First-principles data

GGA-PBEsol predicts that KAl$_2$NbO$_6$ in #146 has a m$_e$* of 2.01 mₑ.
Stillinger-Weber (force field) predicts that Cd5S2Te3 in I-4m2 has a softest optical mode frequency at q = 0 (negative if unstable) of 46.08 cm^-1.
PET-OMat-S (machine-learned potential) predicts that InAl2P3 in I-4m2 (+2% biaxial strain in the (001) plane, other dimensions held) has an E$_{strain}$ of 9.053 meV per atom and an average in-plane stress (tensile positive) of 3.087 GPa.
LDA gives MgPb$_2$SnS$_4$ in #12 an atomic volume of 22.5 Å³ per atom.
r²SCAN gives SnSi$_3$ in #63 (-2% biaxial strain in the (001) plane) a distance from tin to the furthest atom in its first coordination sphere of 2.650 Å and a strain along the (001) plane normal of 1.516 %.
r²SCAN predicts that Ta$_2$Pt$_3$ in #139 (remark: without LO-TO splitting) has a top zone-centre optical mode of 188 cm^-1.
HSE06 gives LiFeF$_4$ in #82 a magnetic moment per atom of 0.83 μ_B/atom.
Experimentally, CuGaS2 (I-42d) has an electron mass of 0.13 m_e (phase-shift-difference). HSE06 predicts that CuGaS$_2$ in #166 has a m$_e$* of 0.33 mₑ.